First-principles data

Q: What does DFT-r2SCAN give for MgCu4Si2 (R-3m, rhombohedral)?
A: The bulk modulus K is 103 GPa.

Q: What does r2SCAN+U give for Y2MgNiO6 (R-3, rhombohedral)?
A: The bulk modulus K is 164 GPa.

Q: What does r2SCAN+rVV10 give for CaMn8S16 (P-3m1, trigonal)?
A: The bulk modulus K is 46 GPa.

Q: What does DFT-r2SCAN give for Ca2PdSi3 (P6/mmm, hexagonal)?
A: The bulk modulus K is 76 GPa.